{"formula": "wurtzite Al0.67Sc0.33N(0001) film sandwiched between two Mo(110) electrodes under short-circuit boundary conditions", "case": "8 cation planes thick, ordered alloy with zigzag chains of the rarer cation, bcc Mo strained to fit the film, single domain, with In in place of all the outermost cations at its top interface, polarized toward the top interface, at the interface that the polarization points away from", "xc": "r2SCAN+rVV10", "remark": "not checked against measurements; an interface reacted", "area-normalised count of contacts from film nitrogen to electrode molybdenum [per nm²]": 19.3, "minimum distance between N in the film and Mo in the electrode [Å]": 2.07, "average N(film)–Mo(electrode) bond length [Å]": 2.33, "area-normalised count of contacts from film aluminum to electrode molybdenum [per nm²]": 13.3, "minimum distance between Al in the film and Mo in the electrode [Å]": 2.67, "average Al(film)–Mo(electrode) bond length [Å]": 2.92}